DFT results

crystal & symmetry & case & method & remark & Y 3d initial-state CLS (binding-energy scale, perfect-crystal reference) of one atom at a distance of 2.7 Å from the defect centre [eV] & Y 3d initial-state CLS (binding-energy scale, perfect-crystal reference) of one atom at a distance of 3.2 Å from the defect centre [eV] & Y 3d initial-state CLS (binding-energy scale, perfect-crystal reference) of one atom at a distance of 4.6 Å from the defect centre [eV] & Y 3d initial-state CLS (binding-energy scale, perfect-crystal reference) of one atom at a distance of 4.7 Å from the defect centre [eV] & yttrium 3d initial-state core-level shift (CLS) in binding energy with respect to the pristine crystal, for the one atom with the lower value among 2 inequivalent types 4.9 Å from the center of the defect [eV] & initial-state Y 3d core-level shift (CLS, binding-energy scale) from pristine bulk for one atom in the shell 4.9 Å from the defect center, higher in value of the shell's 2 site classes [eV] \\
\hline
cubic Y$_2$O$_3$ & Ia$\bar{3}$, no. 206 & silicon–aluminum defect pair (SiY–AlY), net charge -1, on 6-fold Y (Y–O distance 2.28 Å) and 6-fold Y (Y–O distances 2.25 to 2.33 Å) sites & r²SCAN & such values missed their lab check, which had only other elements & -0.01 & -0.49 & -0.14 & -0.47 & -0.66 & -0.35 \\